Simulation summary

[rigid-ion Morse (force field)] ordered Ge0.25Si0.75O2 (C2, #5), uniaxially strained by +2.4% along [010], zero transverse strain: elastic strain energy = 1.181 meV atom⁻¹, applied uniaxial stress (σ > 0 for tension) = 1.087 GPa
[PBE] Ti2HfCN2 (P3m1): enthalpy of formation = -1.47 eV/atom
[MACE-MPA-0+D3(BJ) (machine-learned potential)] Zr3Si3N8 (P-6, #174): average volume per atom = 13.1 Å³ per atom
[PBE] CuGe2 (I4/mmm, #139) (remark: doubtful: it includes the strain energy of another functional's geometry): energy per atom referenced to the Fmmm structure = 133.7 meV atom⁻¹